First-principles data

hexagonal Sr2Zn2GeSn [P-6m2], substitutional aluminum on the germanium site (Al_Ge), 1 out of 4 / HSE06 (remark: doubtful: it includes the strain energy of another functional's geometry) / substitution energy: 1.07 eV
Zn6S4SeTe [Cm], neutral Te-on-Zn antisite (site 4 of 6), 36-atom cell, from the pure elements / PBEsol / formation energy: 3.79 eV
trigonal Ti3S4Se2 [P3m1], substitutional arsenic on the selenium site (As_Se) (site 2 of 2), 1 out of 8 / r2SCAN+SOC / density of states within about 0.4 eV of the Fermi level: 0.236 states/eV per atom
tetragonal RbMgSb (100) surface [P4/nmm], 7.3 Å slab / r2SCAN+D3(BJ) (remark: doubtful: it includes the strain energy of another functional's geometry) / surface energy: 0.55 J/m2
monoclinic Al2AsSb [Cm], neutral aluminum vacancy (V_Al) (next to 2 Al, 4 As and 2 Sb), 32-atom host supercell / PBEsol / mean outward shift of the defect site's first shell of neighbours: -0.086 Å / largest shift of a host atom: 0.542 Å
CdIn2SiAs4 [I-42m], neutral As vacancy, 32-atom cell / HSE06 / calculated widest gap near the Fermi level: 0.508 eV / calculated gap between filled and empty levels: 0.000 eV
orthorhombic InTaO4 (100) surface [Cmmm], 13.5 Å slab / r2SCAN+D3(BJ)-ATM / surface energy: 2.34 J/m2
tetragonal YNi2Al2 [I4/mmm] / HSE12s+SOC / calculated band gap: 0.00 eV
trigonal Ti2TaC2N (10-10) surface [P-3m1], 8.0 Å slab / N12 (remark: doubtful: it includes the strain energy of another functional's geometry) / surface energy: 3.59 J/m2
orthorhombic Au3In5Sb (010) surface [Imm2], 13.9 Å slab / r²SCAN / mean distance to the nearest neighbour: 2.840 Å / distance between the film's outermost nuclei: 12.29 Å / shortest distance between two atoms: 2.781 Å
orthorhombic Pt6Cu5Al (010) surface [Cmmm], 5.9 Å slab / r²SCAN / density of states within about 0.2 eV of the Fermi level: 0.631 states/eV per atom
orthorhombic Rh3Zn2Al (010) surface [Cmmm], 18.9 Å slab / PBEsol / work function: 4.90 eV
monoclinic MgZnPb4Sn4Te10 [Pm] / PET-OMAD-S (machine-learned potential) / formation energy: -0.35 eV/atom
tetragonal Ag2ZnSnS4 [I-42m], substitutional vanadium on the tin site, 1 out of 4 / HSE06 / lattice constant a: 5.491 Å / lattice constant c: 12.10 Å / mean distance from the doped site to its 4 nearest neighbours: 2.233 Å / change in volume per atom: -1.881 %
tetragonal EuBi2O4Br [P4/mmm], neutral bismuth vacancy (V_Bi), 32-atom host supercell / PBEsol / mean outward shift of the defect site's first shell of neighbours: 0.326 Å / largest shift of a host atom: 0.336 Å
monoclinic TiMo2S3Se3 [Cm], substitutional phosphorus on the sulfur site (P_S) (next to 1 Mo and 2 Ti), 1 out of 9 / r2SCAN+D3(BJ)-ATM / calculated widest gap near the Fermi level: 0.325 eV
cubic TaRhCu4 [F-43m], substitutional palladium on the copper site (Pd_Cu), 6.25% Pd doping / HSE06 / density of states within about 0.4 eV of the Fermi level: 0.313 states/eV per atom
hexagonal YTaN2 [P6_3/mmc] / r²SCAN / density of states within about 0.2 eV of the Fermi level: 0.023 states/eV per atom
TaNi4Ga [C2/m], (010) surface, 11.7 Å film / HSE06 (remark: doubtful: it includes the strain energy of another functional's geometry) / surface energy: 2.35 J/m2
Pd2AgCu3 [P4/mmm], (101) surface, 5.7 Å film / PET-OMat-S (machine-learned potential) / surface energy: 1.45 J/m2
monoclinic Pb8S3Se3Te2 [Pm], neutral selenium vacancy (V_Se) (site 1 of 3), 32-atom host supercell / HSE06 (remark: doubtful: the cells may differ in a second way, such as a distortion that only some of them made, so their differences needn't come from the stated change) / calculated widest gap near the Fermi level: 0.310 eV / calculated gap between filled and empty levels: 0.310 eV
tetragonal ZrIn2Ga [P4/mmm] / r²SCAN / lattice constant a: 4.190 Å / lattice constant c: 4.713 Å
monoclinic BaSnGe [P2/c] / r²SCAN / density of states within about 0.4 eV of the Fermi level: 0.139 states/eV per atom
Sn3Ge3Se5Te [P3m1], neutral Sn vacancy (site 1 of 3), 36-atom cell / PBEsol / mean outward shift of the defect site's first shell of neighbours: 0.053 Å / largest shift of a host atom: 0.144 Å
tetragonal Cu2CoBr4 [I-42m] / r2SCAN+rVV10 / largest spin moment on one atom: 2.463 μB
hexagonal Ca2Cu3Ge (10-10) surface [P6_3/mmc], 4.6 Å slab / r²SCAN (remark: doubtful) / density of states within about 0.2 eV of the Fermi level: 0.423 states/eV per atom
rhombohedral Be17Ta2 [R-3m], neutral antisite beryllium on the tantalum sublattice (Be_Ta), 38-atom supercell, Ta-rich conditions / SCAN (remark: doubtful: it includes the strain energy of another functional's geometry) / formation energy: 2.47 eV
monoclinic Mn2Fe3Pd [C2/m] / PBEsol (remark: doubtful) / longitudinal speed of sound in a polycrystal: 6.016 km/s / transverse speed of sound in a polycrystal: 3.595 km/s / elastic Debye temperature: 526.9 K
D022 TaAl3, substitutional lithium on the tantalum site (Li_Ta), 1 out of 9 / r²SCAN / substitution energy: 1.47 eV
orthorhombic MgZn4S4Se [Imm2], substitutional aluminum on the magnesium site (Al_Mg), 1 out of 5 / SevenNet-l3i5 (machine-learned potential) / substitution energy: 0.64 eV
tetragonal ZrTi2Pt9 [P4/mmm], neutral platinum vacancy (V_Pt) (site 3 of 4), 24-atom host supercell / HSE06 (remark: doubtful: the average over energy may be far from the value at the Fermi level itself, and can even change the other way) / density of states within about 0.4 eV of the Fermi level: 0.336 states/eV per atom
Rh4NiSi2 [R-3m], (10-11) surface, 10.3 Å film / vdW-DF-C09 / work function: 4.43 eV